triclinic GaAl6SiAs8 [P1], dopants close together
functional: GGA-PBEsol
minimum distance between the two silicon atoms: 4.042 Å